Calculated properties

With DFT-PBE, we obtain for TiMoHf$_2$ [Fm-3m] a spin polarization near the Fermi level of 22.61 %, a Voigt–Reuss–Hill shear modulus of 36.68 GPa, a Hill-averaged Young's modulus of 100.6 GPa, a C11 of 171.8 GPa, a C12 of 110.4 GPa and a C44 of 41.27 GPa.
With DFT-PBE, we obtain for MgFeO3 [R-3] (-1% biaxial strain in the (0001) plane) a spin polarization near the Fermi level of -100 %, a largest single-site spin moment (m$_{max}$) of 1.602 μ_B, an E$_{strained}$ − E$_{unstrained}$ of 2.029 meV/atom and an average of the two in-plane principal stresses (tension taken as positive) of -3.586 GPa.
With DFT-PBEsol, we obtain for Sr$_2$RuFeO$_6$ [P4/mmm] (remark: doubtful) a spin polarization near the Fermi level of 16.14 %.
With DFT-PBE, we obtain for IrCo$_2$ [C2/c] ((001)-plane biaxial strain: -0.75%) a spin polarization near the Fermi level of 0.79 %, a largest single-site spin moment (m$_{max}$) of 1.517 μ_B, an E$_{strained}$ − E$_{unstrained}$ of 2.261 meV/atom and an average of the two in-plane principal stresses (tension taken as positive) of -3.615 GPa.
Calculations on Ni$_3$Ag$_4$ [I4/mmm] with DFT-PBEsol yield a spin polarization near the Fermi level of -38.62 %.
Calculations on MnNi2Si [Pm-3m] with DFT-PBEsol (remark: not the ground state; doubtful) yield a spin polarization near the Fermi level of -37.08 %, a largest single-site spin moment (m$_{max}$) of 3.643 μ_B and a configurational energy (Fm-3m ordering taken as zero) of 81.24 meV/atom.
Calculations on Fe3NiN [Pm-3m] (at 6 GPa) with RPBE yield a spin polarization near the Fermi level of -29.71 % and a largest single-site spin moment (m$_{max}$) of 2.052 μ_B.
With DFT-PBEsol, we obtain for MnFeCo$_6$ [P4/mmm] (remark: doubtful) a spin polarization near the Fermi level of 2.63 %.
Calculations on La$_2$CrO$_4$ [I4/mmm] with DFT-PBE (remark: doubtful) yield a spin polarization near the Fermi level of -43.74 %.
Calculations on SrCaRu2O6 [I-42m] (-0.8% biaxial strain in the (001) plane) with DFT-r2SCAN yield a spin polarization near the Fermi level of -94.76 %, a largest single-site spin moment (m$_{max}$) of 1.428 μ_B, an E$_{strained}$ − E$_{unstrained}$ of 1.762 meV/atom and an average of the two in-plane principal stresses (tension taken as positive) of -2.670 GPa.
With DFT-PBE, we obtain for VNb$_2$TaO$_8$ [P2/m] ((100)-plane biaxial strain: -1.5%) a spin polarization near the Fermi level of 34.47 %.
With DFT (LDA), we obtain for Li$_6$CoSn$_2$ [P-62m] a spin polarization near the Fermi level of -58.62 % and a largest single-site spin moment (m$_{max}$) of 1.242 μ_B.
With DFT-PBE, we obtain for MgCr4S8 [R3m] a spin polarization near the Fermi level of 88.97 % and a largest single-site spin moment (m$_{max}$) of 2.799 μ_B.
With revPBE, we obtain for Ba$_2$Mn$_3$As$_2$O$_2$ [I-4m2] (remark: doubtful) a spin polarization near the Fermi level of -49.68 %.
With DFT-PBE, we obtain for La$_2$RuVO$_6$ [P4/mmm] (pressurized to 5 GPa) a spin polarization near the Fermi level of 63.39 %.
Calculations on B2 MnRh with DFT-PBE yield a spin polarization near the Fermi level of 80.34 %, a Voigt–Reuss–Hill shear modulus of 85.36 GPa, a Hill-averaged Young's modulus of 222.1 GPa, a C11 of 266.2 GPa, a C12 of 145.7 GPa and a C44 of 107.7 GPa.